| crystal | system | functional | remark | result |
|---|---|---|---|---|
| a Si vacancy with added 3 H near the interface of pseudomorphic Si0.75Ge0.25 on Si(001) | 3.4 Å into the Si0.75Ge0.25 from interface 1 | TASK | one site in one model; one charge is only metastable; the same calculation in HSE06 missed its lab check | transition level above valence band of Si0.75Ge0.25 (+1/0) -0.16 eV |
| vacant Si site near the interface between a SiO<sub>2</sub> overlayer and Si<sub>0.75</sub>Ge<sub>0.25</sub>(110) constrained to the in-plane lattice of Si | at a depth of 6.7 Å in the Si<sub>0.75</sub>Ge<sub>0.25</sub> from interface 1, with 2 Ge + 2 Si as nearest neighbors | HSE | one site in one model; one charge is only metastable; this method missed its lab check | transition level above valence band of Si0.75Ge0.25 (+1/0) -0.30 eV; transition level below conduction band of Si0.75Ge0.25 (+1/0) 1.19 eV; transition level above valence band of amorphous SiO2 (+1/0) 3.53 eV; transition level below conduction band of amorphous SiO2 (+1/0) 3.94 eV; transition level above valence band of Si0.75Ge0.25 (-2/-3) 1.28 eV; transition level below conduction band of Si0.75Ge0.25 (-2/-3) -0.39 eV |